Calculated properties

## amorphous-phase InGaZnO<sub>4</sub>, Zn atom (neighbours O at 1.81, 1.82 and 2.05 Å; nearest metal Ga at 2.94 Å; 2.38 Å from the defect) at an O vacancy (charge +1; the missing O was bonded to 2 Ga and 1 Zn; nearest metals Ga at 1.8 Å, Ga at 1.8 Å, Zn at 2.4 Å, Ga at 3.9 Å and In at 3.9 Å)
LAK on r2SCAN geometries results
remark: a learned potential made the glass; this form is never the stable one in HSE06
atomic s spin population ρ<sub>s</sub> in the PAW sphere: -0.003 electrons
atomic p spin population (PAW sphere): 0.003 electrons
d-projected spin population within the atomic PAW sphere: 0.009 electrons

## SiO<sub>2</sub>(101) surface (α-cristobalite) bearing 4.9 OH/nm² as single silanols, reaction O-MoCl4* + Si2H6 → O-MoHCl3* + SiH2(SiH3)Cl (ligand swap with a co-reactant; following O-H* + MoCl5 → O-MoCl4* + HCl; the grafted Mo is bonded to one O of the surface), 1.63 nm² surface cell
transition-state theory on rev-vdW-DF2//r2SCAN+rVV10 results
remark: not checked against measurements
common logarithm of the barrier-crossing frequency per free site, in s⁻¹, from the gas at 1 Torr and 100 °C: -4.7
common logarithm of the barrier-crossing frequency per free site, in s⁻¹, from the gas at 1 Torr and 200 °C: -3.5
common logarithm of the barrier-crossing frequency per free site, in s⁻¹, from the gas at 1 Torr and 300 °C: -2.6
common logarithm of the barrier-crossing frequency per free site, in s⁻¹, from the gas at 1 Torr and 400 °C: -2.0
log10[k(100 °C)/s⁻¹], starting from the adsorbed state: 2.1
log10[k(200 °C)/s⁻¹], starting from the adsorbed state: 4.0

## (100) HfF<sub>4</sub>, reaction Hf* + 4 F* + HBr(g) → Hf vacancy + HfF3Br(g) + HF(g) at a top Hf atom (originally bonded to 6 F), 1.52 nm² surface cell
HSE06-D3(BJ)//r2SCAN+rVV10 results
remark: r2SCAN+rVV10 missed its lab check on which materials etch
energy of the overall reaction per atom removed: 3.33 eV

## Al(CH<sub>3</sub>)/Mo(111) adsorption system
rev-vdW-DF2 results
remark: this method missed its lab check
ΔE<sub>f</sub> (vs. Al(s), CH<sub>4</sub>(g), H<sub>2</sub>(g)): -1.15 eV

## non-crystalline Al<sub>2</sub>O<sub>3</sub> with 7.2 surface OH groups per square nanometer, MoO2Cl2 adsorbed on a full inhibitor layer of benzotriazole (bound by benzotriazole + OH* → C6H4N3* + H2O; 3.6 per nm²), less one molecule per cell,, 1.11 nm² supercell
r2SCAN+rVV10 results
remark: one patch of a glass that a learned potential made; the slab has a lower form
d<sub>min</sub>(O_molecule–H_surface): 1.85 angstrom
d(Mo_mol···N_inh), shortest: 2.18 angstrom
z(Mo, precursor) − z(top heavy atom, undisturbed layer): -0.2 angstrom
net charge of the adsorbed molecule by Bader charge analysis: -0.20 e

## gas-phase reaction SeH(NH2) → SeH + NH2
PBE0-D3(BJ) results
remark: not checked against measurements
reaction enthalpy for bond cleavage at 298 K: 234.0 kJ mol⁻¹
ΔS of reaction at T = 298 K and p = 1 bar: 140 J/(mol K)

## aqueous cleavage of the Si-C bond of Si(OH)3-CH2OH (a cluster model of a low-k film, as made or after a plasma) by OH⁻, 1 M etchant, 3 more waters treated explicitly, associative channel
r2SCAN-D4/SMD//B3LYP-D4 results
remark: this method missed its lab check
Gibbs free energy of association of the separated reactants into the reactant complex at 25 °C: -16.4 kJ mol⁻¹
Gibbs free energy of the first transition state (Si-O bond formation) relative to the separated reactants at 25 °C: 32.1 kJ mol⁻¹
Gibbs free energy of the intermediate (adduct) relative to the separated reactants at 25 °C: 6.4 kJ mol⁻¹
ΔG of TS2 vs. separated reactants (Si–C cleavage + H transfer, 25 °C): 100.6 kJ mol⁻¹
G<sub>rel</sub> of the product complex (25 °C, reference: infinitely separated reactants): -132.9 kJ mol⁻¹

## rutile TiO2 with 2 Ca for Ti and 2 O vacancies in 8 formula units, lowest arrangement found, stress-free, space group Ima2
DD-PBE0 on r2SCAN+rVV10 geometries results
remark: not checked against measurements; the rutile cell is probably only metastable; the rutile cell is partly reconstructed
computed E<sub>g</sub>: 4.5 eV

## organosilicate glass (SiCOH) with two methyl groups to three Si (modelled as Si27C18O45H54), reaction Si-CH3 + HCl → Si-Cl + CH4 of one molecule with one Si-CH3 bond, at one 1.84 Å bond picked as typical, with the attacked Si bonded to 3 O and 1 C, and the leaving C to 3 H and 1 Si at angles of 107°, 112° and 113° to the bond
r2SCAN on r2SCAN+rVV10 geometries results
remark: barely checked against measurements; the glass is a bond-switching model; probably about 0.2 eV too low, to judge by coupled cluster on molecules
energy of the transition state with respect to the separated reactants (free molecule and glass): 1.87 eV
reaction barrier measured from the molecule's most stable state beside the bond: 1.64 eV

## zinc-blende InAs [F-43m], Sn on As's site, charge -1
PBEsol (partly with r2SCAN force constants) + T-matrix results
remark: not checked against measurements; the defect's scattering is probably a little low; a weak resonance can come from the cell's size; the host's gap nearly or wholly closes in this functional
resonance frequency for phonon scattering: 1.2 THz

## NV [P-6m2, no. 187], substitutional Co on the vanadium site
RPBE on r2SCAN geometries results
remark: not checked against measurements
Co impurity formation energy, referenced to bulk Co and bulk V: 3.30 eV

## intermediate of the gas-phase reaction HfI4 + HOSiH2OSiH2OH → Hf(OSiH2OSiH2OH)I3 + HI, singlet, whose only reacting bonds are the old Hf-I and the old H-O and the new Hf-O and the new H-O; path: proton relay through the neighboring OH; second reactant: a molecular model of a pair of neighbouring silanols; surface modeled: silica
PBE0-D3(BJ)//ωB97X-D3(BJ) results
remark: not checked against measurements
enthalpy change from the free reactants at 298 K: -62.1 kJ mol⁻¹